Calculated properties

PBEsol on HSE06 geometries gives Ag on Zr's site in monoclinic ZrO2 [P21/c] (charge 0, spin 1/2, about C1 symmetry, nucleus: Zr with 7 O at 2.06 to 2.25 Å, 4.76 Å from the atom with the most spin) (remark: a lower, rearranged state exists; the isotropic part lacks core polarization) a ⁹¹Zr anisotropic hyperfine coupling constant b (A∥ = a + 2b) of -0.83 MHz.